Simulation summary

interstitial H near SiO$_{2}$ on Si-strained Si$_{0.5}$Ge$_{0.5}$(001), 0.6 Å into the amorphous SiO2 from interface 1, bonded to 1 Si at charge +1, bonded to 1 Si at charge -1, Fermi level at the VBM of Si0.5Ge0.5, against H2 molecules | hybrid DFT (HSE06) (remark: one site in one model; includes a wider rearrangement of the stack; not checked against measurements) | formation energy (charge +1) -0.06 eV
SiHI2 adsorbed on Si-terminated PtSi(011) (axes b < a < c) precovered with 3.8 CH3 per nm², simulation cell of 1.58 nm² in the surface plane | RPBE//rev-vdW-DF2 (remark: the same calculation in rev-vdW-DF2 missed its lab check on clean surfaces) | formation energy (against HI(g), SiH4(g) and H2(g)) -1.62 eV | change in adsorption energy from the clean surface (positive if weaker) 0.24 eV
SiHCl2 adsorbed on Si-terminated NbSi2(10-12) precovered with 11.7 F per nm², 1.53 nm² cell | optB88-vdW//rev-vdW-DF2 (remark: the same calculation in rev-vdW-DF2 missed its lab check on clean surfaces; the surface itself rearranges; the layer has a lower arrangement that the search missed; may include a further rebuilding of the surface) | formation energy (against HCl(g), SiH4(g) and H2(g)) -2.75 eV
adsorbed Al(CH$_{3}$)Br on the Al-terminated ZrAl$_{3}$(110) slab in the D0₂₃ structure | r²SCAN+rVV10//rev-vdW-DF2 (remark: the same calculation in rev-vdW-DF2 missed its lab check) | formation energy (against Al(s), HBr(g), CH4(g) and H2(g)) -1.73 eV
CHCCHC on Ir(100) | r²SCAN+rVV10//rev-vdW-DF2 (remark: the same calculation in rev-vdW-DF2 missed its lab check) | formation energy (against CH4(g) and H2(g)) 3.87 eV
Ga vacancy near the SiO$_{2}$/GaN(1-100) interface, 0.6 Å into the GaN from interface 2, at a site bonded to 3 N + 1 O, Fermi level at the VBM of GaN, against α-Ga | hybrid DFT (HSE06) (remark: one site in one model; includes a wider rearrangement of the stack; the carrier is trapped on other atoms nearby; not converged with the cell's size; a hybrid's energy for a metal is a doubtful reference; not checked against measurements) | formation energy (charge +2) 2.38 eV | formation energy (charge +1) 3.01 eV
HCOO adsorbate on Rh(211) precovered with ethylcyclopentadienyl at an areal density of 1.7 nm⁻², simulation cell of 1.78 nm² in the surface plane | RPBE//rev-vdW-DF2 (remark: the same calculation in rev-vdW-DF2 missed its lab check on clean surfaces) | formation energy (against H2O(g), CH4(g) and H2(g)) 1.31 eV
interstitial hydrogen near the interfaces of SiO$_{2}$ with the two polar faces of Al$_{0.25}$Ga$_{0.75}$N, 2.4 Å into the amorphous SiO2 from interface 1, the metal face, (0001), of Al0.25Ga0.75N against SiO2, bonded to 1 O at charge +1, bonded to 1 Al + 1 Si at charge -1, Fermi level at the VBM of Al0.25Ga0.75N, against H2 molecules | HISS (remark: one site in one model; the H stays a proton, with its electrons on the stack's own atoms; not checked against measurements) | formation energy (charge 0) 1.19 eV
substitutional Ga on an As site near the Al$_{2}$O$_{3}$/GaAs(001) interface with As-terminated GaAs, 3.4 Å into the GaAs from interface 2, the lower As-terminated (001) face of GaAs against Al2O3, at a site bonded to 4 Ga, Fermi level at the VBM of GaAs, against α-Ga and grey As | DFT (r2SCAN) (remark: one site in one model; not checked against measurements) | formation energy (charge -1) 2.18 eV | formation energy (charge -2) 2.77 eV
Zn on Si's site near the interface of pseudomorphic Si0.75Ge0.25 on Si(001), 2.0 Å into the Si from interface 1, at a site bonded to 4 Si, Fermi level at the VBM of Si0.75Ge0.25, against hcp Zn and Si | DFT (r2SCAN) (remark: one site in one model; not checked against measurements) | formation energy (charge 0) 1.95 eV | formation energy (charge -1) 1.91 eV | formation energy (charge -2) 2.14 eV
Ir(CO) adsorbed on silicon-terminated IrSi(011) (lattice axes b < a < c) with a precoverage of 15.3 Si per nm², simulation cell of 1.57 nm² in the surface plane | rev-vdW-DF2 (remark: this method missed its lab check on clean surfaces; the surface itself rearranges; the layer rearranges into a lower form than its reference; an adsorbed state may be short-lived; the layer is metastable) | formation energy (against Ir(s), CH4(g), H2O(g) and H2(g)) 0.36 eV | change in adsorption energy from the clean surface (positive if weaker) -1.11 eV
W-on-Hf substitution near the interface between an amorphous HfO$_{2}$ overlayer and a WSe$_{2}$ monolayer, 1.8 Å into the amorphous HfO2 from interface 1, at a site bonded to 5 O, Fermi level at the VBM of monolayer WSe2, against bcc W and hcp Hf | HSE06+D3(BJ) (remark: one site in one model; a hybrid's energy for a metal is a doubtful reference; not checked against measurements) | formation energy (charge 0) 6.09 eV
N at the O site near the Al$_{0.25}$Ga$_{0.75}$N(0001) interface with Al$_{2}$O$_{3}$ on top, 1.7 Å into the amorphous Al2O3 from interface 2, the N face, (000-1), of Al0.25Ga0.75N against Al2O3, at a site bonded to 3 Al, Fermi level at the VBM of Al0.25Ga0.75N, against N2 molecules and O2 molecules | DFT (r2SCAN) (remark: one site in one model; not checked against measurements) | formation energy (charge +1) 5.47 eV | formation energy (charge 0) 5.16 eV
CHCC adsorbed on the Al/Cu-terminated (001) surface of η2-CuAl, indexed with b < c < a | r²SCAN+rVV10//rev-vdW-DF2 (remark: the same calculation in rev-vdW-DF2 missed its lab check) | formation energy (against CH4(g) and H2(g)) 5.48 eV
CH3O adsorbed on Mo(321) precovered with 3.6 N(CH3)2 per nm², 1.11 nm² cell | r²SCAN+rVV10//rev-vdW-DF2 (remark: the same calculation in rev-vdW-DF2 missed its lab check on clean surfaces) | formation energy (against CH4(g), H2O(g) and H2(g)) -0.31 eV | change in adsorption energy from the clean surface (positive if weaker) 0.58 eV
interstitial O near SiO$_{2}$ on Si-strained Si$_{0.75}$Ge$_{0.25}$(110), 0.6 Å into the Si0.75Ge0.25 from interface 1, bonded to 2 Si at charge 0, Fermi level at the VBM of Si0.75Ge0.25, against O2 molecules | DFT (r2SCAN) (remark: one site in one model; not checked against measurements) | formation energy (charge 0) -3.12 eV
C interstitial near the SiO$_{2}$/4H-SiC(1-100) interface, 1.0 Å into the amorphous SiO2 from interface 2, bonded to 1 C + 3 Si at charge +2, bonded to 1 C + 2 Si at charge -2, Fermi level at the VBM of 4H-SiC, against graphite | hybrid DFT (HSE06) (remark: one site in one model; not checked against measurements) | formation energy (charge +1) 1.15 eV | formation energy (charge -1) 5.13 eV
SiH3SiHSiH3 adsorbed on Si-terminated NiSi2(111) precovered with 8.7 Cl per nm², 1.15 nm² cell | optB88-vdW//rev-vdW-DF2 (remark: the same calculation in rev-vdW-DF2 missed its lab check on clean surfaces; the surface itself rearranges) | formation energy (against SiH4(g) and H2(g)) 0.58 eV | change in adsorption energy from the clean surface (positive if weaker) 1.46 eV
SiH3SiH2 adsorbed on Ru(0001) precovered with 3.1 Me-amd per nm², 1.59 nm² cell, Me-amd: N,N'-dimethylacetamidinate | rev-vdW-DF2 (remark: this method missed its lab check on clean surfaces; an adsorbate has partly split) | formation energy (against SiH4(g) and H2(g)) -3.12 eV
O interstitial in 4:1:1 (In:Ga:Zn) amorphous In-Ga-Zn oxide, at a site where it sits at charge 0 as a peroxide ion, one O bonded to In at 2.15 and 2.37 Å, the other O to In at 2.15, 2.28 and 2.38 Å, E$_{F}$ at the CBM, referenced to ½O$_{2}$ | DD-PBE0 (remark: a learned potential made the glass; not checked against measurements, and a related check on crystals missed; one site in one model; includes a lasting rearrangement of the glass) | formation energy (charge -2) -1.43 eV
atomic H adsorbed on Al-terminated θ-CuAl$_{2}$(001) precovered with 7.5 I per nm², simulation cell of 1.46 nm² in the surface plane | rev-vdW-DF2 (remark: this method missed its lab check on clean surfaces; the surface itself rearranges; may include a further rebuilding of the surface) | formation energy (against H2(g)) 0.03 eV | change in adsorption energy from the clean surface (positive if weaker) 0.12 eV